## hexagonal ZnSe, Zn-site Re, 1/24 substitution
mBEEF results
remark: doubtful: it includes the strain energy of another functional's geometry
substitution energy: 5.57 eV

## tau-AlMn, Al-site Ge, 1/16 substitution
DFT (r2SCAN) results
density of states within about 0.4 eV of the Fermi level: 0.502 states/eV per atom
spin polarisation near the Fermi level: -37.57 %
largest spin moment on one atom: 2.897 μB